DFT results

Within GGA-PBEsol, anatase TiO₂ co-doped with 1 N and 1 F on O sites per 16 formula units (lowest-energy configuration found, zero stress) (remark: the same calculation in r2SCAN+rVV10 missed its lab check; these methods wrongly put other TiO2 phases below rutile) is found to have an energy relative to the rutile phase of -57.5 meV per formula unit.

Within HSE06 on r²SCAN+rVV10 geometries, (Mg, W) co-doped TiO₂ in the α-PbO₂ structure (1 Mg and 1 W on Ti sites per 8 f.u.) (lowest-energy configuration found, zero stress) (remark: the same calculation in r2SCAN+rVV10 missed its lab check; these methods wrongly put other TiO2 phases below rutile; the α-PbO2-type cell's phonons weren't tested) is found to have an energy relative to the rutile phase of -10.5 meV per formula unit.

Within HSE06 on r²SCAN+rVV10 geometries, the α-PbO₂-type polymorph of TiO₂ with 2 substitutional Y (Ti site) and 1 O vacancy per 8 TiO₂ units (lowest-energy configuration found, zero stress) (remark: the same calculation in r2SCAN+rVV10 missed its lab check; the α-PbO2-type cell is probably only metastable; the α-PbO2-type cell is partly reconstructed; these methods wrongly put other TiO2 phases below rutile; the α-PbO2-type cell's phonons weren't tested) is found to have an energy relative to the rutile phase of -55.7 meV per formula unit.

anatase TiO₂ with 1 Be_Ti + 1 Be_i per 8 f.u. (lowest-energy configuration found, zero stress) was studied in HSE06 on r²SCAN+rVV10 geometries (remark: the same calculation in r2SCAN+rVV10 missed its lab check; the rutile cell is partly reconstructed; these methods wrongly put other TiO2 phases below rutile), where its energy relative to the rutile phase equals 91.5 meV per formula unit.

brookite TiO2 with 1 Pb for Ti and 1 O vacancy in 16 formula units (lowest arrangement found, stress-free) was studied in HSE06 on r²SCAN+rVV10 geometries (remark: the same calculation in r2SCAN+rVV10 missed its lab check; the rutile cell is partly reconstructed; the rutile cell can't hold a distortion that may lower it; the brookite cell is partly reconstructed; these methods wrongly put other TiO2 phases below rutile; the brookite cell's phonons weren't tested), where its energy relative to the rutile phase equals -65.4 meV per formula unit.

Within GGA-PBEsol, an anatase cell of 8 TiO₂ units in which calcium replaces 1 of the titanium atoms and 1 oxygen atom is missing (lowest-energy configuration found, zero stress) (remark: the same calculation in r2SCAN+rVV10 missed its lab check; the anatase cell is probably only metastable; these methods wrongly put other TiO2 phases below rutile) is found to have an energy relative to the rutile phase of -74.5 meV per formula unit.

Sn-doped brookite TiO₂ (5 Sn on Ti sites per 8 f.u.) (one special quasirandom structure, stress-free) was studied in r²SCAN+rVV10 (remark: this method missed its lab check; these methods wrongly put other TiO2 phases below rutile; the brookite cell's phonons weren't tested), where its energy relative to the rutile phase equals 111.5 meV per formula unit.

the α-PbO₂-type polymorph of TiO₂ with 2 substitutional Dy (Ti site) and 1 O vacancy per 12 TiO₂ units (lowest-energy configuration found, zero stress) was studied in DFT-LDA (remark: the same calculation in r2SCAN+rVV10 missed its lab check; the rutile cell is partly reconstructed; the rutile cell can't hold a distortion that may lower it; the α-PbO2-type cell is partly reconstructed; these methods wrongly put other TiO2 phases below rutile; the α-PbO2-type cell's phonons weren't tested), where its energy relative to the rutile phase equals -90.2 meV per formula unit.

the α-PbO₂-type polymorph of TiO₂ with 1 substitutional Ba (Ti site) and 1 O vacancy per 16 TiO₂ units (lowest-energy configuration found, zero stress) was studied in DFT-LDA (remark: the same calculation in r2SCAN+rVV10 missed its lab check; the rutile cell is partly reconstructed; the rutile cell can't hold a distortion that may lower it; the α-PbO2-type cell is partly reconstructed; these methods wrongly put other TiO2 phases below rutile; the α-PbO2-type cell's phonons weren't tested), where its energy relative to the rutile phase equals -47.3 meV per formula unit.

Within r²SCAN+rVV10, anatase TiO₂ co-doped with 1 Sc and 1 Ta on Ti sites per 8 formula units (lowest-energy configuration found, zero stress) (remark: this method missed its lab check; these methods wrongly put other TiO2 phases below rutile) is found to have an energy relative to the rutile phase of -1.6 meV per formula unit.

Within HSE06 on r²SCAN+rVV10 geometries, an anatase cell of 8 TiO₂ units in which fluorine replaces 4 of the oxygen atoms and 1 titanium atom is missing (lowest-energy configuration found, zero stress) (remark: the same calculation in r2SCAN+rVV10 missed its lab check; these methods wrongly put other TiO2 phases below rutile) is found to have an energy relative to the rutile phase of -21.6 meV per formula unit.

Within HSE06 on r²SCAN+rVV10 geometries, TiO₂:Hf (α-PbO₂ structure, 2 Hf_Ti in the 8-f.u. cell) (one special quasirandom structure, stress-free) (remark: the same calculation in r2SCAN+rVV10 missed its lab check; these methods wrongly put other TiO2 phases below rutile; the α-PbO2-type cell's phonons weren't tested) is found to have an energy relative to the rutile phase of -32.2 meV per formula unit.